compound; case; theory; remark; result
a 4-layer stack of WSi2N4 in AbBcBbA BcCaCcB AbBcBbA BcCaCcB stacking; sites lettered from the bottom, anions in capitals; LDA; not checked against measurements; "valence band maximum relative to the vacuum above -5.171 eV; conduction band minimum relative to the vacuum above -3.279 eV"
antiparallel bilayer of WS2 in AbA CbC stacking; sites labeled bottom to top, uppercase for anions and lowercase for cations; r2SCAN+rVV10; not checked against measurements; "valence band maximum relative to the vacuum above (at Γ) -5.560 eV; share of the valence band maximum on layer 1 from the bottom 50 %; share of the valence band maximum on layer 2 from the bottom 50 %; conduction band minimum relative to the vacuum above (at K) -3.990 eV; share of the conduction band minimum on layer 1 from the bottom 50 %; share of the conduction band minimum on layer 2 from the bottom 50 %"
single InSe sheet on a polar monolayer Ga₂Te₃ substrate of the α-In₂Se₃ structure type; 1×1 on 1×1, polar layer lattice-matched by strain and polarized toward InSe, contact on its tetrahedral side; optB86b-vdW; "not checked against measurements; rough, as the gap is nearly or fully closed"; "valence band maximum relative to the vacuum above -4.608 eV; conduction band minimum relative to the vacuum above -4.632 eV"
antiparallel bilayer ZrSe₂ with AbC AcB stacking; biaxially strained by -4%, stacking written from the bottom layer up, anion sites capitalized; rev-vdW-DF2 with spin-orbit coupling; "not checked against measurements; rough, as the gap is nearly or fully closed"; "valence band maximum relative to the vacuum above (at Γ) -5.117 eV; share of the valence band maximum on layer 1 from the bottom 49 %; share of the valence band maximum on layer 2 from the bottom 51 %; conduction band minimum relative to the vacuum above (at M) -5.478 eV; share of the conduction band minimum on layer 1 from the bottom 23 %; share of the conduction band minimum on layer 2 from the bottom 77 %"